DFT results

crystal  symmetry  system  theory  remark  result
ZrSiTe (zirconium silicon telluride)  P4/nmm  Se replacing Te (SeTe), 1 in every 16 substituted  r2SCAN+rVV10  doubtful: it includes the strain energy of another functional's geometry  substitutional energy -0.8 eV
Mo2SSe3  P21/m  sheet, 2 layers  GLLB-SC  -  directionally averaged hole effective mass (harmonic mean) 1.243 m_0